First-principles data

According to r2SCAN+D3(BJ), ordered P₂Se₀.₅S₀.₅ [P1̄] has a volume of 22.8 Å³/atom.